Simulation summary

[DFT (PBEsol)] MgNiO2 in P4/mmm (remark: doubtful): volume = 9 Å³ per atom
[DFT (PBEsol)] Ca2PtNiO6 in R-3: volume = 11 Å³ per atom
[DFT-LDA] Ni3Pt5Si4 in I-42m, ordered I-42m structure with 58% unlike-atom pairs: volume = 14 Å³ per atom
[CHGNet 0.3.0 (machine-learned potential)] Mn4Ni5 in I4/mmm, +1.5% equibiaxial strain in (001) (remark: not the ground state): volume = 12 Å³ per atom